Q: What does LDA give for ZrO2 in the tetragonal P42/nmc structure with La replacing 6.25% of the cations, charge-balanced by vacancies on 1.56% of the O sites (Zr30La2O63 SQS supercell, one configuration, matched to the polar phase's (001) plane at -1% biaxial strain, own lowest-energy orientation) (remark: the same calculation in r2SCAN+rVV10 missed its lab check)?
A: The energy above the polar Pca2_1 film is -14.6 meV per formula unit.

Task: estimate the r2SCAN result for interstitial C near SiO2 on the (0001)/(000-1) faces of 4H-SiC, model 3 (1.9 Å into the 4H-SiC from interface 1, the Si face, (0001), of 4H-SiC against SiO2, bonded to 1 C + 2 Si at charge +2, bonded to 4 Si at charge -2, Fermi level at the VBM of 4H-SiC, against graphite) (remark: one site in one model; the defect moves or rebonds away from this site; its depth differs with its charge; not checked against measurements).
Answer: formation energy, charge state -1 7.21 eV and formation energy, charge state -2 9.80 eV

Q: What does one-shot HSE06 on r2SCAN+rVV10 orbitals and geometries give for a substrate-free ZrO2 film 6 cation layers thick, cut parallel to the (101) plane of the tetragonal P42/nmc crystal (indexed on a 3.6 × 3.6 × 5.2 Å cell, with 2 H2O taken up on each face, doped with 2 La for Zr and 1 O vacancy per 45 Å² cell, dopants in the second cation layer) (remark: not checked against measurements; includes a lasting rearrangement of the host; sensitive to the arrangement of H; the k-mesh can miss a band edge)?
A: The ionization energy of the surface near the dopants is 6.99 eV, the ionization energy at the surface far from the dopants is 7.70 eV, the electron affinity χ on the dopant side is 1.66 eV, the electron affinity of the far surface is 2.37 eV and the calculated bandgap energy (counting any surface states) is 5.33 eV.

Task: estimate the r2SCAN result for the Ag_Zn-Li_i complex in ZnO (most favourable atomic arrangement for each defect charge) (remark: not checked against measurements).
Answer: minimum principal component of the elastic dipole tensor for q = 0 (positive = expansive) 9.9 eV, P_2 (q = 0), elastic dipole tensor eigenvalue with P_1 ≤ P_2 ≤ P_3 (positive for expansion) 11.0 eV and P_1 in the 0 charge state (elastic dipole principal values ordered P_1 ≥ P_2 ≥ P_3, positive for dilatation of the crystal) 11.9 eV